Calculated properties

zincblende GaAs (#216), pair made of a Cu atom occupying a Ga lattice site and a N atom occupying an As lattice site, charge -2, atom: Cu with 1 N at 2.10 Å and 3 As at 2.46 to 2.47 Å, part of the defect by HSE06 ΔSCF on r²SCAN geometries (remark: such values missed their lab check, which had only other elements; one k-point can split like atoms by about 0.3 eV) -> ΔEB(Cu 2p) relative to Cu_Ga (q = -2) -0.27 eV